Simulation summary

r2SCAN meta-GGA run on Zr3Si (#86), Cr in dilute solid solution finished: solution energy of Cr on the Si site = 1.00 eV, solution energy of Cr on the Si site at saturation = 1.00 eV, change in supercell volume on replacing one silicon atom with chromium = 3.8 Å^3, binding energy E_bind of the Cr–vacancy pair (Cr on the Si sublattice) = 0.17 eV
r2SCAN meta-GGA run on β-ZrSi (#63), Cr in dilute solid solution finished: solution energy of Cr on the Si site = 1.31 eV, solution energy of Cr on the Si site at saturation = 1.33 eV, change in supercell volume on replacing one silicon atom with chromium = 6.2 Å^3, binding energy E_bind of the Cr–vacancy pair (Cr on the Si sublattice) = -0.30 eV